Simulation summary

We ran r2SCAN+rVV10 on non-crystalline (ZnO)₀.₇₇(GeO₂)₀.₁₃(SiO₂)₀.₁ (remark: a learned potential made the glass) and found that its Cahill-Watson-Pohl minimum thermal conductivity at T = 300 K is 0.96 W/m-K, its high-temperature limit of the Cahill-Pohl minimum thermal conductivity is 1.1 W/m-K, its longitudinal sound velocity is 5.09 km/s and its transverse speed of sound is 2.55 km/s.
We ran r2SCAN+rVV10 on non-crystalline (SiO₂)₀.₅₇₇(MgO)₀.₃₉₂(Al₂O₃)₀.₀₃₁ (remark: a learned potential made the glass) and found that its density is 2.73 g cm⁻³.